DFT results

DFT-LDA predicts that Al3ScO6 (space group R-3) (remark: doubtful: it includes the strain energy of another functional's geometry) has a formation energy of -3.47 eV/atom.